DFT results

TiNbN2 (space group P-6m2) / PBE / crystallographic density Dx 6.900 g/cm³ / average nearest-neighbor distance ⟨dNN⟩ 2.165 Å / lattice parameter a 2.961 Å / c lattice constant 5.349 Å / Ti-site bond length averaged over the 6 nearest neighbours 2.160 Å
CaIn2C2 (space group P2/m) / r2SCAN / crystallographic density Dx 5.365 g/cm³ / lattice parameter a 4.102 Å / b lattice parameter 3.530 Å / c lattice constant 6.469 Å / cell angle beta (conventional cell) 103.9 ° / In-site bond length averaged over the 3 nearest neighbours 2.241 Å
BaSr2Sn3O9 (space group Cmmm) / PBE / crystallographic density Dx 6.367 g/cm³ / average nearest-neighbor distance ⟨dNN⟩ 2.225 Å / lattice parameter a 5.849 Å / b lattice parameter 17.53 Å / c lattice constant 4.133 Å / Sn-site bond length averaged over the 6 nearest neighbours 2.067 Å
InGa2P3 (space group P63mc) / PBE / crystallographic density Dx 4.236 g/cm³ / average nearest-neighbor distance ⟨dNN⟩ 2.416 Å / lattice parameter a 3.987 Å / c lattice constant 19.77 Å / P-site bond length averaged over the 4 nearest neighbours 2.453 Å
W2MoS9 (space group Cmmm) / PBE / crystallographic density Dx 3.712 g/cm³ / average nearest-neighbor distance ⟨dNN⟩ 2.343 Å / lattice parameter a 9.117 Å / b lattice parameter 15.78 Å / c lattice constant 4.677 Å / S-site bond length averaged over the 2 nearest neighbours 2.348 Å
yttrium orthoaluminate (YAlO3) (space group R32) / PBEsol / crystallographic density Dx 4.811 g/cm³ / average nearest-neighbor distance ⟨dNN⟩ 2.007 Å / lattice parameter a 5.335 Å / c lattice constant 13.77 Å / Al-site bond length averaged over the 6 nearest neighbours 1.978 Å [lab value: YAlO3 (orthorhombic perovskite, Pnma): density 5.35 g/cm³]
molybdenum monoarsenide (MoAs) (space group I41md) / PBEsol / crystallographic density Dx 8.925 g/cm³ / average nearest-neighbor distance ⟨dNN⟩ 2.536 Å / lattice parameter a 3.327 Å / c lattice constant 11.49 Å / Mo-site bond length averaged over the 6 nearest neighbours 2.539 Å
TiVO3 (space group R-3) / PBE (remark: not the ground state) / crystallographic density Dx 4.732 g/cm³ / average nearest-neighbor distance ⟨dNN⟩ 1.987 Å / lattice parameter a 5.040 Å / c lattice constant 14.05 Å / V-site bond length averaged over the 6 nearest neighbours 2.040 Å
strontium aluminum tantalate (Sr2AlTaO6) (space group I4/m) / PBEsol / crystallographic density Dx 6.764 g/cm³ / average nearest-neighbor distance ⟨dNN⟩ 2.081 Å / lattice parameter a 5.500 Å / c lattice constant 7.778 Å / Al-site bond length averaged over the 6 nearest neighbours 1.909 Å
Sn2TaGeO8 (space group Pmm2) / PBEsol / crystallographic density Dx 7.731 g/cm³ / average nearest-neighbor distance ⟨dNN⟩ 1.989 Å / lattice parameter a 3.487 Å / b lattice parameter 3.544 Å / c lattice constant 10.76 Å / Sn-site bond length averaged over the 4 nearest neighbours 2.032 Å
In3Al2BN6 (space group P31m) / PBEsol / crystallographic density Dx 5.707 g/cm³ / average nearest-neighbor distance ⟨dNN⟩ 1.817 Å / lattice parameter a 5.570 Å / c lattice constant 5.343 Å / B-site bond length averaged over the 4 nearest neighbours 1.675 Å
Ag2Mg2CO (space group R3m) / PBEsol / crystallographic density Dx 5.791 g/cm³ / average nearest-neighbor distance ⟨dNN⟩ 2.265 Å / lattice parameter a 3.945 Å / c lattice constant 18.66 Å / average distance from the Ag site to its first coordination shell 2.556 Å